Computed values

- Ga3AsS3 (Cm): hybrid DFT (HSE06) calculated electronic band gap 1.76 eV
- K2NiBr6 (P4/mnc): hybrid DFT (HSE06) calculated electronic band gap 0.92 eV